Hf2SiGeO8 in I-4 by r²SCAN -> CBM effective mass 1.31 m₀
Sn2CuAu in No. 51 by r²SCAN (remark: doubtful: it includes the strain energy of another functional's geometry) -> formation energy per atom -0.04 eV/atom